Compound; Space group; System; Method; Remark; Result
GeHfO3; Amm2; same cell size and shape as GeTiO3; DFT-PBE; -; "mean distance to the closest neighbouring atom 1.931 Å; mean distance between the hafnium site and the 4 closest atoms 1.959 Å"
zinc-blende CdSe; -; same cell size and shape as CdS; DFT-PBE; -; "mean distance to the closest neighbouring atom 2.569 Å; mean distance between the selenium site and the 4 closest atoms 2.569 Å"
La2ScAlO6; P-6m2; same cell size and shape as Y2ScAlO6; DFT-PBEsol; -; "mean distance to the closest neighbouring atom 1.977 Å; mean distance between the lanthanum site and the 6 closest atoms 2.294 Å"
HfVMn; Imma; +2% uniaxial strain along [001], other dimensions held; DFT-PBE; -; "mean distance to the closest neighbouring atom 2.674 Å; shortest bond length from Hf to its first coordination sphere 2.961 Å; longest Hf bond length in the first coordination shell 3.116 Å"
SnHf3O8; P3m1; +1.5% (0001) biaxial strain, out-of-plane dimension fixed; DFT (LDA); -; "mean distance to the closest neighbouring atom 1.935 Å; shortest bond length from Sn to its first coordination sphere 1.938 Å; longest Sn bond length in the first coordination shell 1.942 Å"
In3AlP3As; P3m1; ε = +1.5% along [0001], all other strain components zero; DFT-r2SCAN; -; "mean distance to the closest neighbouring atom 2.510 Å; shortest bond length from In to its first coordination sphere 2.550 Å; longest In bond length in the first coordination shell 2.657 Å"
CuFeCoAu; Pmm2; +1.6% biaxial strain in the (001) plane, other dimensions held; DFT-PBE; -; "mean distance to the closest neighbouring atom 2.554 Å; shortest bond length from Au to its first coordination sphere 2.709 Å; longest Au bond length in the first coordination shell 3.074 Å"
Hf3TiC4; Cmmm; applied [010]–[100] shear of +3%; DFT-PBE; -; "mean distance to the closest neighbouring atom 2.272 Å; shortest bond length from Hf to its first coordination sphere 2.287 Å; longest Hf bond length in the first coordination shell 2.324 Å"
Mn6RuPdN2; P4/mmm; +1.5% (001) biaxial strain, out-of-plane dimension fixed; DFT-PBE; doubtful; "mean distance to the closest neighbouring atom 2.110 Å; shortest bond length from Mn to its first coordination sphere 1.938 Å; longest Mn bond length in the first coordination shell 1.975 Å"
berlinite-type GaPO4; -; +1.5% (0001) biaxial strain, out-of-plane dimension fixed; DFT-PBE; -; "mean distance to the closest neighbouring atom 1.597 Å; shortest bond length from P to its first coordination sphere 1.547 Å; longest P bond length in the first coordination shell 1.548 Å"
TiMn4Al8; I4/mmm; applied [110]–[001] shear of +6.75%; DFT-PBE; -; "mean distance to the closest neighbouring atom 2.506 Å; shortest bond length from Mn to its first coordination sphere 2.440 Å; longest Mn bond length in the first coordination shell 2.636 Å"
TiNbS3Te; P3m1; same cell size and shape as TiReS3Te; PBE+D3(BJ); -; "mean distance to the closest neighbouring atom 2.490 Å; mean distance between the niobium site and the 6 closest atoms 2.471 Å"